Calculated properties

DFT (PBE) run on TiSn2Se6, freestanding sheet, uniaxial Δa/a0 = +3%, with a the shortest lattice vector finished: unit-cell edge length a = 3.826 Å, unit-cell edge length b = 19.74 Å, average nearest-neighbor distance = 2.663 Å, distance between the outermost atomic planes = 3.181 Å, shortest Sn nearest-neighbour distance = 2.722 Å, first-shell Sn bond distance (max.) = 2.764 Å
DFT (PBE) run on Cu7In3 (C2), -1% uniaxial strain along [010] finished: unit-cell edge length a = 9.379 Å, unit-cell edge length b = 4.751 Å, c = 7.330 Å, D_calc = 8.753 g/cm3, average nearest-neighbor distance = 2.647 Å, shortest In nearest-neighbour distance = 2.667 Å
PET-MAD-S 1.6 (machine-learned potential) run on La3Ir8Ag (R3m, No. 160), (0001) biaxial strain, ε = +0.75% finished: E_strain = 1.751 meV/atom, average in-plane stress (σxx + σyy)/2 (tensile > 0) = 1.974 GPa
DFT (PBEsol) run on TiPbSe2Te2, sheet finished: computed energy band gap = 0.00 eV